First-principles data

Calculations on Ni<sub>3</sub>IrN (space group No. 221) with r2SCAN yield an incompressibility of 269 GPa.
Calculations on CdF<sub>2</sub>·H<sub>2</sub>O (space group No. 4) with r²SCAN+rVV10 yield an incompressibility of 46 GPa.
With r2SCAN, we obtain for Na<sub>14</sub>Li (space group No. 87) an incompressibility of 8 GPa.
Calculations on Co3GeAs2 (space group Pnma) with r2SCAN yield an incompressibility of 173 GPa.
With r2SCAN, we obtain for Na<sub>2</sub>Fe<sub>2</sub>Co<sub>5</sub>Ni<sub>3</sub>P<sub>6</sub> (space group No. 115) an incompressibility of 96 GPa.
Calculations on ZnSc<sub>2</sub>GeS<sub>6</sub> (space group No. 14) with r2SCAN yield an incompressibility of 36 GPa.
With r2SCAN, we obtain for Pt6SnSb (space group P4mm) an incompressibility of 189 GPa.
Calculations on TaNb<sub>2</sub>O<sub>6</sub> (space group No. 14) with r2SCAN yield an incompressibility of 201 GPa.